Simulation summary

Ag3SO4F (space group P-43m, No. 215), -3% uniaxial deformation along [110] by TM -> volume 13.6 Å³ per atom
Sr5AsP7 (space group Cm) by PET-OMAD-S (machine-learned potential) -> volume 25.3 Å³ per atom
InAl2NAs2 (space group P3m1), -1.5% biaxial strain in the (0001) plane by PET-OMat-S (machine-learned potential) -> volume 20.3 Å³ per atom
Pt2CuZn5 (space group I4/mmm, No. 139) by r²SCAN+rVV10 -> volume 13.5 Å³ per atom